DFT results

PBEsol+D3(BJ) gives the sodium aluminum selenide NaAlSe2 (P-3m1) a θD from the mean sound velocity of 350.2 K. PET-OMat-S (machine-learned potential) predicts that intermetallic TiRhCoCd (F-43m) has a θD from the mean sound velocity of 330.8 K. r²SCAN predicts that the zirconium zinc phosphide Zr3ZnP (Cmcm) (lattice parameters set to Zr3SiP values) has a θD from the mean sound velocity of 284.0 K. r²SCAN gives the strontium aluminum phosphide SrAl2P2 (P6_3/mmc) a θD from the mean sound velocity of 474.1 K.